In-Ga-O in the amorphous phase (In:Ga at. ratio 1:1), 15 O atoms (those within 4 Å of the defect) at an O vacancy holding one H (charge -1; as H on metal; the missing O was bonded to 4 In; nearest metals In at 2.0 Å, In at 2.1 Å, In at 2.3 Å, In at 2.4 Å and In at 3.8 Å); r²SCAN (remark: not checked against measurements; a learned potential made the glass; it may ionize in a larger cell; metals trap two of the electrons, and in HSE06 such forms are almost never as stable as charge +1; without the cell's charged background, about 0.2 eV higher per unit of positive charge); average initial-state O 1s core-level binding energy shift relative to the same atoms in the defect-free structure: -0.08 eV
bare (100)-oriented germanium surface with asymmetric dimers in a primitive (2×2) pattern, N atom (in C6H18N3Sn; bonded to 2 C and Sn, and to Ge of the surface; one of 2 alike) of reacted Sn(NMe2)4 (split into C6H18N3Sn (on Ge) and C2H6N (on Ge)), at a coverage of 0.78/nm²; r2SCAN ΔSCF on r2SCAN+rVV10 geometries (remark: not checked against measurements; other products may be lower); N 1s BE shift vs. N bonded to 2 C and Sn in Sn(NMe2)4(g): 0.23 eV; initial-state N 1s binding-energy shift vs. N bound to 2 C and Sn in gas-phase TDMASn: 2.22 eV; ΔEFS(N 1s) relative to N bonded to 2 C and Sn in gaseous Sn(NMe2)4: -1.99 eV